Simulation summary

Crystal; Symmetry; Method; Result
ordered Ga₀.₂₅Al₀.₇₅N; Pmn2₁, no. 31; r2SCAN; "rms displacement of Ga along the a axis at 298 K 0.055 Å; rms vibrational amplitude of Ga in the b direction at 298 K 0.055 Å; rms displacement of Ga along c at 298 K 0.057 Å; rms displacement of Al along the a axis at 298 K 0.055 Å; rms vibrational amplitude of Al in the b direction at 298 K 0.055 Å; rms displacement of Al along c at 298 K 0.057 Å"
Ga₃Fe; P4₂/mnm, no. 136; r2SCAN; "Fröhlich coupling constant α for electrons 0.402; electron polaron binding energy 14 meV; polaron-renormalized electron effective mass 1.1 m0; hole polaron coupling constant (Froehlich alpha) 0.601; hole polaron binding energy 21 meV; mean longitudinal optical phonon energy 34 meV"